DFT results

| Formula | Space group | Case | Method | Strain energy Es [meV per atom] | Shear stress [GPa] |
|---|---|---|---|---|---|
| FePt3Zr2 | R-3m | +3.6% shear strain between [0001] and [1-100] | MACE-MPA-0 (machine-learned potential) | 4.573 | 2.378 |